Computed values

When gaseous GaMe3 (name: trimethylgallium (TMGa)) is calculated with ωB97X-D3(BJ), the Ga-C distance (center to ligand) is 1.972 Å and the C-Ga-C angle is 120 degrees.

When gaseous GaEt3 (name: triethylgallium (TEGa)) is calculated with ωB97X-D3(BJ), the Ga-C distance (center to ligand) is 1.978 Å and the C-Ga-C angle is 120 degrees.